First-principles data

When Hf(NMe2)4 adsorbed on bare CoSi2(111), ending in a Si-Co-Si trilayer (coverage 0.91 per nm², intact) is calculated with rev-vdW-DF2 (remark: not checked against measurements), the adsorption energy (negative if bound) is -3.28 eV. We ran r²SCAN-D4/SMD//B3LYP-D4 on the Si–N bond-breaking reaction between H3PO4 and Si(NH2)F2-N(SiH3)2 (silicon nitride in the cluster approximation) under aqueous conditions (1 M etchant, 3 more waters treated explicitly, associative channel) (remark: this method missed its lab check; in ωB97M-V/SMD it lies below a neighboring minimum, so is no barrier from that side) and found that its Gibbs energy of the second transition state relative to the separated reactants (2 H transfers, 25 °C) is 12.4 kJ/mol. When the gas-phase reaction Ge(OMe)2 → Ge(OMe) + OMe is calculated with PBE0-D3(BJ), the Ge-O distance to the leaving ligand in the reactant is 1.793 Å, the total Wiberg-Mayer bond order to the leaving ligand is 0.89, the relaxed force constant of the bond that breaks is 334 N/m, the Bader charge on the leaving ligand in the reactant is -0.65 e and the electronic dissociation energy to unrelaxed fragments is 386 kJ/mol. When heavily doped SiGe (F-43m) with 3.12% substitution of Ge by C ([C] = 7.3×10²⁰ cm⁻³) (ordered alloy, periodic dopants in charge state q = 0, undoped lattice parameters from r2SCAN, w/o SOC) is calculated with r2SCAN meta-GGA (remark: not checked against measurements), the shift of the valence band edge on doping (aligned at the host's cores) is -0.016 eV, the spectral weight kept by the valence band edge is 96 %, the share of the valence band edge on C is 1.2 %, the shift of the conduction band edge on doping (aligned at the host's cores) is -0.043 eV, the spectral weight kept by the conduction band edge is 88 % and the share of the conduction band edge on C is 1.8 %. We ran HSE06 ΔSCF on r²SCAN+rVV10 geometries on an O atom (in HHfI2O; bonded to H and Hf; accepting an H bond from O) of the adsorbed product of the step O-HfI3* + H2O → O-HfI2(OH)* + HI (earlier: HfI4 binds at O-H and loses I as HI) on (101)-oriented α-cristobalite SiO2 with a single-silanol surface concentration of 4.9 × 10¹⁴ cm⁻² (adsorbed at a surface density of 0.61 × 10¹⁴ per cm²) (remark: not checked against measurements; the product may have lower forms) and found that its core-level O 1s binding-energy shift (relative to O bonded to 2 H in gaseous H2O) is -2.05 eV. When an isolated pair of neutral V and Hg atoms (lowest electronic state found, head-on collision, by centre-of-mass energy) is calculated with scalar-relativistic MP2 (remark: not checked against measurements), the distance of closest approach (at 1 eV) is 2.208 Å, the distance of closest approach (at 3 eV) is 1.997 Å, the distance of closest approach (at 10 eV) is 1.709 Å, the distance of closest approach (at 30 eV) is 1.421 Å and the distance of closest approach (at 100 eV) is 1.123 Å. We ran r2SCAN meta-GGA on an O atom (bonded to 3 Ga and 1 Zn; to 3 Ga without the defect; 3.72 Å from the defect) at an O vacancy (charge +2; the missing O was bonded to 3 Ga; nearest metals Ga at 2.3 Å, Ga at 2.3 Å, Ga at 2.6 Å, Ga at 2.8 Å and Ga at 3.5 Å) in Ga-Zn-O in the amorphous phase (Ga:Zn at. ratio 5:1) (remark: such values missed their lab check; a learned potential made the glass) and found that its quadrupole coupling C_Q of ¹⁷O is -3.15 MHz and its field-gradient asymmetry η is 0.55. We ran LC-ωPBE-D3(BJ)/SMD//B3LYP-D4 on the aqueous cleavage of the Si-Si bond of SiH(GeH3)2-SiH3 (a cluster model of SiGe) by HF2⁻ (3 further explicit waters, etchant at 1 mol/L, associative path) (remark: this method missed its lab check) and found that its Gibbs energy of the reactant complex relative to the separated reactants (25 °C) is 27.8 kJ/mol, its Gibbs energy of the first transition state relative to the separated reactants (Si-F forms and 2 H transfers, 25 °C) is 80.0 kJ/mol, its Gibbs energy of the first intermediate relative to the separated reactants (adduct, 25 °C) is 69.5 kJ/mol, its Gibbs energy of the second intermediate relative to the separated reactants (with the bond broken and a new group on the center, 25 °C) is 131.3 kJ/mol, its Gibbs energy of the third transition state relative to the separated reactants (2 H transfers, 25 °C) is 134.3 kJ/mol and its Gibbs energy of the product complex relative to the separated reactants (25 °C) is -31.2 kJ/mol. When a complex of antisite Si on the N sublattice and a N monovacancy (SiN–VN) in β-trisilicon tetranitride (charge +1, spin 1/2, on the N site with 3 Si at a mean 1.73 Å and the N site with 3 Si at a mean 1.74 Å, about C1 symmetry, nucleus: Si with 4 N at 1.72 to 1.73 Å, 2.9 Å from the atom with the most spin) is calculated with DD-PBE0 on HSE06 geometries (remark: the isotropic part lacks core polarization), the isotropic ²⁹Si hyperfine coupling a is -24.8 MHz and the axial ²⁹Si hyperfine coupling b (A∥ = a + 2b) is -2.15 MHz. When an isolated neutral Na–Sb atom pair (lowest electronic state found, head-on collision, vs. center-of-mass energy) is calculated with scalar-relativistic CCSD(T) (remark: not checked against measurements), the distance of closest approach (at 1000 eV) is 0.513 Å and the distance of closest approach (at 3000 eV) is 0.3435 Å. When a Si atom (bonded to 1 H at 1.49 Å, 2 Si at 2.33 to 2.36 Å and 1 Ge at 2.38 Å; 0.7 Å into the Si0.75Ge0.25 from the interface) in a stack of nitrided SiO2 on Si0.75Ge0.25(110) strained to Si is calculated with r²SCAN ΔSCF on HSE06 geometries (remark: atoms' shifts narrowly missed their lab check; one small model of the interface; the frozen core made Si's shifts 12% too large in test molecules), the core-level Si 2p binding-energy shift (relative to the mean line inside the Si0.75Ge0.25) is 0.00 eV. When the reaction [C4H9O3P]H* + MoCl5 → [C4H9O3P]MoCl4* + HCl at a full inhibitor layer of butylphosphonic acid (bound by BuPO3H2 + OH* → PC4H10O3* + H2O; 1.4 per nm²), less one molecule per cell, on amorphous WO3 with 4.1 OH per nm² (a model of tungsten's native oxide) (1.46 nm² cell) is calculated with optB88-vdW//r²SCAN+rVV10 (remark: not checked against measurements; from a constrained structure, not a true saddle; one patch of a glass that a learned potential made; the true top may be higher), the transition-state energy (relative to the separated reactants) is -0.41 eV and the activation barrier (from the adsorbed state) is 0.60 eV. When Ga substituting for Ti (GaTi) in rutile titanium(IV) oxide in P4_2/mnm (charge +1, spin 1, about Cs symmetry, nucleus: Ti with 6 O at 1.84 to 2.13 Å, 2.13 Å from the atom with the most spin, mean of 2 alike) is calculated with HSE06 hybrid DFT, the principal ⁴⁷Ti hyperfine value (smallest in size) is 1.31 MHz, the principal ⁴⁷Ti hyperfine value (middle in size) is 1.51 MHz, the principal ⁴⁷Ti hyperfine value (largest in size) is 1.60 MHz and the core-polarization part of the isotropic ⁴⁷Ti hyperfine coupling is -0.52 MHz. When ZrO2 in the tetragonal P42/nmc structure with La replacing 12.5% of the cations and F replacing 6.25% of the anions (zero pressure, one Zr28La4O60F4 SQS) is calculated with DFT-LDA (remark: the same calculation in r2SCAN+rVV10 missed its lab check; the tetragonal cell is distorted, and is tetragonal only on average), the mean static permittivity (at fixed strain) is 32.8, the lowest principal static permittivity (at fixed strain) is 24.1, the middle principal static permittivity (at fixed strain) is 35.0 and the highest principal static permittivity (at fixed strain) is 39.3. We ran ωB97X-D3(BJ) on gaseous SiF(NHMe) (name: fluoro(methylamido)silicon) and found that its zero-point energy is 1.578 eV, its lowest harmonic wavenumber is 145 cm-1 and its highest harmonic wavenumber is 3602 cm-1. When an O atom (bonded to 2 In and 2 Zn; 2.69 Å from the defect) at an O vacancy (charge +2; the missing O was bonded to 1 In and 3 Zn; nearest metals Zn at 2.2 Å, Zn at 2.6 Å, In at 2.7 Å, Zn at 2.7 Å and Zn at 3.3 Å) in In-Ga-Zn oxide (amorphous, 3:1:1 metal atomic ratio) is calculated with r2SCAN meta-GGA (remark: not checked against measurements; a learned potential made the glass; without the cell's charged background, about 0.2 eV higher per unit of positive charge; with the core hole its sign may differ), the initial-state O 1s binding-energy shift (relative to its element's mean in the defect-free film) is 0.06 eV and the initial-state O 1s binding-energy shift (relative to the same atom without the defect) is 0.25 eV. We ran HSE06 hybrid DFT on V3GeN in Cmcm (at the r2SCAN equilibrium geometry, lattice constants ordered a < c < b) (remark: a lower, magnetic state may exist) and found that its product ρλ of resistivity and mean free path (constant mean free path, along a) is 13.5 ×10⁻¹⁶ Ω m², its product ρλ of resistivity and mean free path (constant mean free path, along b) is 13.3 ×10⁻¹⁶ Ω m², its product ρλ of resistivity and mean free path (constant mean free path, along c) is 13.0 ×10⁻¹⁶ Ω m² and its product ρλ of resistivity and mean free path (constant mean free path, from the conductivity's mean over directions) is 13.2 ×10⁻¹⁶ Ω m². We ran r²SCAN with semicore states on an O atom (bonded to 3 In and 1 Zn at 2.02 to 2.20 Å) in In-Ga-Zn oxide (amorphous, 5:1:3 metal atomic ratio) (defect-free quenched configuration #3) (remark: such values missed their lab check; a learned potential made the glass) and found that its quadrupole coupling C_Q of ¹⁷O is 2.82 MHz. When the gas-phase reaction Al(N(CH3)2)2(dmap) → Al(CH3N(CH2)CH2CH(CH3)O)(N(CH3)2) + HN(CH3)2 (dmap: 1-dimethylamino-2-propoxide) is calculated with CCSD(T)//PBE0-D3(BJ) (remark: not checked against measurements), the reaction enthalpy at 298 K is 193.2 kJ/mol. We ran r2SCAN meta-GGA on LaRh3Si2 in P6/mmm (remark: not checked against measurements; the lattice has imaginary phonons at 295 K in one or more functionals) and found that its ballistic conductance per area (across the (0001) plane) is 0.673 ×10¹⁵ S/m², its ballistic conductance per area (across the (10-10) plane) is 0.238 ×10¹⁵ S/m², its ballistic conductance per area (across the (11-20) plane) is 0.239 ×10¹⁵ S/m², its ballistic conductance per area (across the (10-11) plane) is 0.570 ×10¹⁵ S/m² and its ballistic conductance per area (mean over all planes) is 0.422 ×10¹⁵ S/m². We ran r2SCAN meta-GGA on F substituting for O (FO) in bixbyite diindium trioxide in Ia-3 (defect charge of +1) and found that its on-site force constant of F (softest direction) is 3.5 eV/Å², its on-site force constant of F (intermediate direction) is 4.6 eV/Å² and its on-site force constant of F (stiffest direction) is 9.3 eV/Å². When Al(iPr-amd)(CH3)2* → Al(CH3)2* + iPr-amd* on Al/Co-terminated CoAl(110) (iPr-amd: N,N'-diisopropylacetamidinate) is calculated with optB88-vdW//rev-vdW-DF2 (remark: the same calculation in rev-vdW-DF2 missed its lab check), the activation barrier from the adsorbed reactant is 0.10 eV and the energy of the transition state relative to the gas-phase reactant is -1.31 eV. We ran r²SCAN + transition-state theory with r²SCAN vibrations on V_RhV_Si in Rh2Si in Pnma (remark: this method missed its lab check on diffusion in compounds; a lower path may exist) and found that its log10 of the defect's own diffusion coefficient in cm²/s at 300 °C (along b) is -11.4. When Cr substituting for B (CrB) in zinc-blende boron monophosphide (+1 charge state with 2 unpaired e⁻) is calculated with r2SCAN meta-GGA, the distance from Cr to P (the 4 nearest P) is 2.20 Å and the stretching force constant between Cr and P (the 4 nearest P) is 14.4 eV/Å². We ran CCSD(T)//ωB97X-D3(BJ) on Sc(OH)(g) + e⁻ → Sc(g) + OH⁻(g) (remark: not checked against measurements) and found that its thermochemical threshold energy at 0 K is 3.33 eV. When near-interface regular Al–O bond, a-Al2O3 on a-In3GaZn2O8 (0.0 Å into the amorphous Al2O3 from interface 1, total charge 0, reaction: among the atoms of Al-O + H2, a step that breaks In-O, In-O, Zn-O, O-Al, O-Al, Al-O and H-H and forms Ga-H, Ga-O, In-H, Zn-O, Zn-O, O-Al, O-H and Al-O) is calculated with HSE06 hybrid DFT (remark: one path at one site in one model; a more direct path may be much lower; may include a change elsewhere in the stack; more than one step, with one saddle converged; not checked against measurements), the energy of the transition state relative to the neutral site alone and H2 in the gas is 3.22 eV. We ran r²SCAN-D4//ωB97X-D3(BJ) on gaseous ZnMe(OiPr) (name: isopropoxo(methyl)zinc) (remark: not checked against measurements) and found that its vertical ionization energy is 8.97 eV and its adiabatic ionization energy is 8.61 eV. We ran rev-vdW-DF2 on TiCpCl3 adsorbed on Si-terminated C54-TiSi2(111) precovered with 8.8 Cl per nm² (supercell area of 1.36 nm²) (remark: the surface itself rearranges; the layer rearranges into a lower form than its reference; the search may have missed a lower arrangement of the layer; may include a further rebuilding of the surface) and found that its net Bader charge on the adsorbate is 0.01 e, its work function change on adsorption is -0.33 eV and its highest harmonic wavenumber of the adsorbate is 3165 cm-1. We ran transition-state theory on r²SCAN+rVV10 on the reaction Si-O + NH3 → Si-NH2 + H-O of one molecule with one Si-O bond in amorphous SiOCN (hydrogen content 11 at.%, cell composition Si40O40N18C10H14) (at one 1.68 Å bond picked for a low transition state, with the attacked Si bonded to 2 O, 1 N and 1 C, and the leaving O to 2 Si at an angle of 153° to the bond) (remark: not checked against measurements; the glass is a bond-switching model; other bonds change too; may be several orders of magnitude too high; the highest of 2 saddles; includes the molecule's move from another atom, where it may react more easily; no tunnelling or back reaction) and found that its log10 of the rate constant in s⁻¹ (once the molecule is beside the bond, 25 °C) is -1.5. When gaseous SiH3(hfac)⁻ (doublet, anion of: (hexafluoroacetylacetonato)silane) is calculated with ωB97X-D3(BJ), the smallest H-Si-O angle is 83 degrees, the largest H-Si-O angle is 176 degrees and the O-Si-O angle is 90 degrees. When the dissociation of gaseous GaFBr⁺ into GaF and Br⁺ is calculated with ωB97M-V//ωB97X-D3(BJ) (remark: not checked against measurements), the dissociation energy at 0 K is 4.48 eV. When a free-standing 0.74 nm diameter [010] nanowire of IrSi in Pnma (10 atoms per repeat, as Ir5Si5, 300 K, current along the wire, by projection on atomic spheres) is calculated with r2SCAN meta-GGA (remark: magnetic here, unlike the bulk, perhaps spuriously; functionals differ widely on its moments; its moments gain little, and may vanish with more k-points), the share of the ballistic conductance (on the undercoordinated atoms) is 83.0 %.